trigonal TiZr2S2Se4 (P3m1) by r2SCAN+D3(BJ) → formation energy from the elements -1.56 eV atom⁻¹
In2Al3As2Sb3 (R3m) by r2SCAN+D4 → formation energy from the elements -0.29 eV atom⁻¹
orthorhombic BiOsSb (Pmn2_1) by PET-OMat-S+D3(BJ) (machine-learned potential) → formation energy from the elements 0.17 eV atom⁻¹
orthorhombic WZr2N3 (Immm) by revTPSS (remark: doubtful: it includes the strain energy of another functional's geometry) → formation energy from the elements -1.19 eV atom⁻¹
bilayer nickelate La326 by vdW-DF-cx (remark: doubtful: it includes the strain energy of another functional's geometry) → formation energy from the elements -2.70 eV atom⁻¹
tetragonal Sn2PdAg (P4/mmm) by BLYP → formation energy from the elements -0.02 eV atom⁻¹
tetragonal PbSiN2 (I-42d) by RPA@r2SCAN → formation energy from the elements -0.36 eV atom⁻¹
trigonal TiNaKF6 (P312) by r2SCAN+SOC → formation energy from the elements -3.48 eV atom⁻¹
YAgSi (P-6m2) by HSE06 (remark: doubtful: it includes the strain energy of another functional's geometry) → formation energy from the elements -0.54 eV atom⁻¹
monoclinic Zn2SnCdTe4 (C2/m) by PET-OMat-S (machine-learned potential) → formation energy from the elements -0.24 eV atom⁻¹
Ti2GaC (R3m) by HSE06 → formation energy from the elements -0.87 eV atom⁻¹
orthorhombic ordered In0.5Ga0.5P0.75Sb0.25 (Cmm2) by PET-OMat-S (machine-learned potential) → formation energy from the elements -0.21 eV atom⁻¹
monoclinic germanium(IV) sulfide (P2_1/c) by rVV10 → formation energy from the elements -0.42 eV atom⁻¹ [measured: GeS2 (phase not stated): formation enthalpy = -0.4332 eV/atom (298 K)]
rhombohedral PbSnSi2 (R3m) by SCAN+rVV10 (remark: doubtful: it includes the strain energy of another functional's geometry) → formation energy from the elements 0.29 eV atom⁻¹
monoclinic Al6AsP2Sb3 (C2/m) by BEEF-vdW → formation energy from the elements -0.08 eV atom⁻¹
tetragonal ordered Sn0.5Ge1.5Pb3 (I-4m2) by HSE06 → formation energy from the elements 0.25 eV atom⁻¹
RuPdZnGa (Pmmm) by PBEsol → formation energy from the elements -0.43 eV atom⁻¹
hexagonal Al3In2IrSc3 (P-62m) by r²SCAN → formation energy from the elements -0.72 eV atom⁻¹
Cs2KRbAu4Se4 (Imm2) by r2SCAN+D3(BJ) (remark: doubtful: it includes the strain energy of another functional's geometry) → formation energy from the elements -0.83 eV atom⁻¹
rhombohedral potassium lutetium sulfide (R-3m) by HSE06 → formation energy from the elements -2.03 eV atom⁻¹
rhombohedral ScNa2O6I (R-3) by r²SCAN → formation energy from the elements -1.84 eV atom⁻¹
NaPbIrH6 (F-43m) by LDA → formation energy from the elements -0.28 eV atom⁻¹
rhombohedral RhRb3F6 (R-3) by PET-MAD-S 1.6 (machine-learned potential) → formation energy from the elements -2.62 eV atom⁻¹
orthorhombic ordered Cd0.2Zn0.8Se0.8Te0.2 (Imm2) by TM (remark: doubtful: it includes the strain energy of another functional's geometry) → formation energy from the elements -0.52 eV atom⁻¹
Be4CdS5 (I-4m2) by PBEsol → formation energy from the elements -0.95 eV atom⁻¹
rhombohedral Li2NaPBr6 (R-3) by r2SCAN+D3(BJ)-ATM → formation energy from the elements -1.31 eV atom⁻¹
hexagonal In2Al3ZnCa3 (P-62m) by optB88-vdW (remark: doubtful: it includes the strain energy of another functional's geometry) → formation energy from the elements -0.37 eV atom⁻¹
rhombohedral Bi2BaLi4 (R-3m) by r²SCAN → formation energy from the elements -0.83 eV atom⁻¹
tetragonal ZnAg2Pt2 (I4/mmm) by vdW-DF3-opt1 → formation energy from the elements -0.24 eV atom⁻¹
monoclinic ordered LaTe0.25Se0.75At (Cm) by LDA → formation energy from the elements -1.69 eV atom⁻¹
monoclinic Sn2CdTe2Se (C2) by PBEsol → formation energy from the elements -0.32 eV atom⁻¹
hexagonal InTi6Si (P-6m2) by PBEsol → formation energy from the elements -0.32 eV atom⁻¹